We ran DFT (PBEsol) on tetragonal Cs2RuClBr5 [I4mm, #107] and found that its N(E) within ~0.2 eV of EF is 0.695 states/eV per atom, its spin polarisation of the electronic states near the Fermi level is -99.95 % and its largest single-site spin moment (m_max) is 1.297 μ_B.
We ran r2SCAN+SOC on tetragonal CrCoPd2 [P4/mmm, #123] and found that its N(E) within ~0.2 eV of EF is 0.925 states/eV per atom, its largest single-site spin moment (m_max) is 3.382 μ_B and its maximum absolute site-resolved orbital moment m_orb is 0.077 μ_B.
When orthorhombic NbWV2Si4 [Pmm2, #25] (using the NbWTi2Si4 cell parameters) is calculated with DFT (PBEsol), the N(E) within ~0.2 eV of EF is 0.725 states/eV per atom.
We ran DFT (PBEsol) on hexagonal Ag4Pt2GaSi [P-6m2, #187] (using the Mg4Pt2GaSi cell parameters) and found that its N(E) within ~0.2 eV of EF is 0.412 states/eV per atom.
When VTiCN [R3m] (at 2.5 GPa) is calculated with AM05, the N(E) within ~0.2 eV of EF is 0.404 states/eV per atom and the mean Fermi speed is 4.436 10⁵ m/s.
When Si4CGe3 [Amm2] (at 9 GPa) is calculated with v2-sregTM, the N(E) within ~0.2 eV of EF is 0.069 states/eV per atom.
When trigonal Nb6CN2 [P312, #149] is calculated with HSE06 hybrid DFT, the N(E) within ~0.2 eV of EF is 0.256 states/eV per atom, the Hill-averaged shear modulus GH is 150.5 GPa, the Young's modulus (Voigt–Reuss–Hill average) is 383.0 GPa, the C11 is 483.2 GPa, the C12 is 173.8 GPa and the C13 is 179.3 GPa.
When tetragonal BaLu3 [P4/mmm, #123] is calculated with HSE06 hybrid DFT, the N(E) within ~0.2 eV of EF is 1.518 states/eV per atom and the mean Fermi speed is 2.358 10⁵ m/s.
When cubic AgSF6 [Fm-3m, #225] is calculated with MS1, the N(E) within ~0.2 eV of EF is 0.168 states/eV per atom.
When cubic Fe2CoGe [F-43m, #216] is calculated with HSE06 hybrid DFT, the N(E) within ~0.2 eV of EF is 0.588 states/eV per atom, the spin polarisation of the electronic states near the Fermi level is -60.96 % and the largest single-site spin moment (m_max) is 3.085 μ_B.
We ran optPBE-vdW on hexagonal germanium(IV) selenide (GeSe2) [P63mc, #186] ((0001)-plane biaxial strain: -3%) and found that its N(E) within ~0.2 eV of EF is 0.350 states/eV per atom, its E_strain is 19.31 meV/atom and its average in-plane stress (σxx + σyy)/2 (tensile > 0) is -4.314 GPa.
We ran AM05 on Ru2C [Pnnm] and found that its N(E) within ~0.2 eV of EF is 1.033 states/eV per atom.
We ran DFT-LDA on trigonal Y2ZrN3 [P-3m1, #164] (under 12 GPa) and found that its N(E) within ~0.2 eV of EF is 0.179 states/eV per atom.
When tetragonal Nb5Ru3 [P4/mmm, #123] is calculated with r2SCAN meta-GGA, the N(E) within ~0.2 eV of EF is 1.101 states/eV per atom.
We ran PBEsol+SOC on cubic IrCoAl2 [Fm-3m, #225] and found that its N(E) within ~0.2 eV of EF is 0.447 states/eV per atom.
When hexagonal Y2In [P63/mmc, #194] ([1-100] axis strained by +2.4%, remaining dimensions unchanged) is calculated with r2SCAN+SOC, the N(E) within ~0.2 eV of EF is 1.249 states/eV per atom, the E_strain is 4.270 meV/atom and the uniaxial stress (+ tensile, − compressive) is 1.971 GPa.